## Hf6AgSb2, slab model of the (10-10) surface, about 13 Å thick (on the ordered crystal's own axes), with Sc for the outermost Hf
HSEsol results
work function: 3.72 eV

## SrCa2In2Ge (space group Cmcm), (010) surface, 5.8 Å film
DFT (r2SCAN) results
work function: 2.78 eV

## CuGeO3, nanosheet
DFT (LDA) results
remark: doubtful
work function: 6.63 eV

## Rh3Al4 (space group R-3m), (0001) surface, 13.4 Å film
vdW-DF3-opt1 results
work function: 4.55 eV

## MnFe2Co8Ni (space group Cmm2), (010) surface, 10.5 Å film
DFT-PBEsol results
work function: 4.81 eV

## CaPd4In2 (space group P42/mnm), (100) surface, 11.7 Å film
DFT (r2SCAN) results
work function: 3.52 eV

## Pd6Ag5Bi (space group Cmmm), (010) surface, 6.2 Å film
DFT (r2SCAN) results
work function: 4.73 eV

## Ti4Co (space group I4/m), (100) surface, 7.0 Å film
BEEF-vdW results
work function: 3.74 eV